Simulation summary

* Ge3Si3C2 (space group Pmm2): rSCAN electronic density of states near the Fermi level (within about 0.4 eV) 0.044 states/eV per atom
* VCu2 (space group I4/mmm), (101) surface, 9.8 Å film: AM05 WF 4.19 eV